Calculated properties

r²SCAN gives an O atom (bonded to 3 In and 1 Ga; 2.62 Å from the defect) at an O vacancy (charge 0; the missing O was bonded to 2 In and 1 Zn; nearest metals Zn at 1.7 Å, In at 1.8 Å, In at 2.2 Å, Zn at 2.7 Å and Zn at 3.1 Å) in InGaZnO4 (amorphous) (remark: not checked against measurements; a learned potential made the glass; with the core hole its sign may differ) an O 1s BE shift (initial state only) vs. mean O BE of the defect-free film of 0.28 eV and an O 1s BE shift (initial state only, same atom, defective minus pristine) of 0.22 eV.